Simulation summary

Calculations on rhombohedral Sc$_{3}$MnS$_{6}$ in R3 with PBEsol+DMFT (remark: doubtful: the run may have ended in a false, metastable or unconverged electronic or spin state) yield a largest persistent d-electron local moment in the paramagnet of 4.019 Bohr magnetons and an instantaneous d-shell moment (maximum over sites) of 4.130 Bohr magnetons.
Calculations on NpAs in Fm-3m with optPBE-vdW yield a magnetization M of 1.95 Bohr magnetons per atom.
Calculations on the (010) surface of orthorhombic La$_{2}$WN$_{4}$ in Fddd (8.0 Å film) with PBEsol yield an ionization potential of 4.29 eV.
With M11-L, we obtain for a Sb substitutional on Ta in tetragonal TaWN in P4/nmm (1 in 8) a DOS within ~0.4 eV of E$_{F}$ of 0.257 states/eV per atom.
Calculations on a neutral Ba interstitial in BaInTeO6 in P312 (27-atom cell) with LDA yield a DOS within ~0.4 eV of E$_{F}$ of 0.602 states/eV per atom.
With r2SCAN, we obtain for the (100) surface of tetragonal Rb$_{2}$SrSnTe$_{4}$ in I$\bar{4}$2m (13.0 Å film) an electron affinity (EA) of 3.88 eV.
Calculations on orthorhombic Y$_{6}$In$_{5}$Ga in Cmmm with HSEsol yield a calculated bandgap energy of 0.00 eV.
Calculations on tetragonal Sr$_{4}$Bi$_{2}$Sb in I$\bar{4}$2d with HSE06 yield a DOS within ~0.4 eV of E$_{F}$ of 0.617 states/eV per atom.